Formula  Space group  Case  experiment  Theory  Theoretical energy gap [eV]
zinc selenide  -  at the lattice parameters of ZnS  unstrained ZnSe (wurtzite, P63mc): band gap = 2.83 eV  GW (G0W0@PBE)  2.8
Sr3Ru2S7  C2/m  at 1 GPa  -  PBE  0.0
silicon carbide  P63/mmc  P = 10 GPa  SiC (6H) at ambient pressure: band gap = 3.0 eV (approximate value)  r2SCAN  0.0
MoReS3Se  Pmm2  -1.6% uniaxial strain parallel to [010]  -  rev-vdW-DF2  0.0